Computed values

CaIrPtSi2 (100) surface (space group P4/nmm, No. 129), 4.1 Å film by DFT (PBEsol) -> density of states within about 0.2 eV of the Fermi level 0.335 states/eV per atom
Hf2TiGeO8 (space group Pmmm, No. 47), point defect V_O^0 (next to 1 Hf and 2 Ti), 36-atom cell by hybrid DFT (HSE06) (remark: doubtful: the moment doesn't fit the electron count, so bands are partly filled on this k-mesh) -> calculated widest gap near the Fermi level 2.585 eV, calculated gap between filled and empty levels 0.000 eV, net spin moment of the cell 0.500 μB, largest spin moment on one atom 0.684 μB
USbBi (space group P4/nmm), Pb substituting for Sb, 1 in 8 by BEEF-vdW -> density of states within about 0.4 eV of the Fermi level 1.960 states/eV per atom, net spin moment of the cell 0.048 μB, largest spin moment on one atom 2.298 μB
BaVO3 (space group R-3m, No. 166) by DFT (r2SCAN) -> lattice constant a 5.565 Å, lattice constant c 6.817 Å, density 6.437 g/cm³, mean distance to the nearest neighbour 2.131 Å, mean distance from Ba to its 12 nearest neighbours 2.783 Å
VAu3 (0001) surface (space group P63/mmc, No. 194), 9.2 Å film by DFT (PBEsol) (remark: not the ground state) -> surface energy 1.27 J/m2
CePtBi (110) surface (space group F-43m, No. 216), 9.6 Å film by DFT (PBEsol) -> work function 3.35 eV
tetragonal antiperovskite Li2HOCl by DFT-LDA -> lowest optical phonon at the zone centre (negative if imaginary) 185.8 cm⁻¹, mean electronic relative permittivity 2.931, long-wavelength refractive index (mean over directions) 1.712, birefringence (extraordinary less ordinary index) 0.021
Ga7P2As2Sb3 (space group Cm, No. 8), point defect V_Ga^0 (site 6 of 7), 42-atom cell, from the pure elements by hybrid DFT (HSE06) (remark: doubtful: it includes the strain energy of another functional's geometry) -> defect formation energy 2.38 eV